Calculated properties

Crystal, Symmetry, System, Theory, Result
Cr1 F6 Rb1, #148, -, r²SCAN, highest spin moment of any atom 1.006 μ_B
fluorite-type PtIn2, -, "Cd substituting for In, 1 out of 16", r²SCAN, N(E) within ~0.4 eV of E_F 0.392 states/eV per atom
Fr2HCl, R-3m, -, r2SCAN+SOC, calculated electronic band gap 3.1 eV
F6 Pd1 Ru1, #148, -, r²SCAN, formation energy from the elements -1.8 eV per atom